We ran r²SCAN on PdAu (I41/amd) and found that its net magnetization is 0.0 μB per atom.